## freestanding (001)-oriented tetragonal HfO<sub>2</sub> (P42/nmc) thin film with a thickness of 5 cation layers, pristine surface, indexed using lattice parameters 3.6, 3.6 and 5.2 Å
one-shot HSE06 on r²SCAN+rVV10 orbitals and geometries results
remark: this method missed its lab check; it may have no barrier to the lower form; only metastable; the k-mesh can miss a band edge
E<sub>vac</sub> − E<sub>VBM</sub>(bulk) averaged over both surfaces: 9.00 eV

## free-standing ZrO<sub>2</sub> slab (parent phase: monoclinic P21/c, orientation: (110), cation layers: 8), 3 O_ads (peroxide)/39 Å² on each face
one-shot HSE06 on r²SCAN+rVV10 orbitals and geometries results
remark: this method missed its lab check; the k-mesh can miss a band edge
E<sub>vac</sub> − E<sub>VBM</sub>(bulk) averaged over both surfaces: 8.62 eV

## a free-standing (011) film of 6 cation layers cut from polar orthorhombic (Pca21) Hf0.5Zr0.5O2, polar axis c, Hf and Zr in alternate planes, with 1 × (OH⁻ added on the positive face and H⁺ added on the negative face) per 37 Å² cell
HSE06 on r²SCAN+rVV10 geometries results
remark: this method missed its lab check; sensitive to the arrangement of H; the k-mesh can miss a band edge
bulk-referenced IP on the positive side of the polarization: 8.11 eV
bulk-based ionization potential (IP) of the negative polar face: 6.86 eV

## 5-cation-layer brookite TiO<sub>2</sub>(100) slab in vacuum, pristine surface, indexed using lattice parameters 9.2, 5.4 and 5.1 Å
r²SCAN+rVV10 results
remark: the same calculation in HSE06 missed its lab check; the k-mesh can miss a band edge
depth of the bulk valence band maximum below the higher of the two surface vacuum levels: 8.19 eV
ionization energy (IE) from the bulk VBM to the lower of the two faces' vacuum levels: 8.03 eV